Calculated properties

- Sb4Se3 in R-3m, neutral O interstitial, 28-atom cell, Se-rich: SevenNet-0 (machine-learned potential) (remark: doubtful: it includes the strain energy of another functional's geometry) defect formation enthalpy ΔHf -0.68 eV
- K4ThO4 in C2/m, neutral O interstitial, 27-atom cell, from the pure elements: HSE06 (remark: doubtful: it includes the strain energy of another functional's geometry) defect formation enthalpy ΔHf 0.41 eV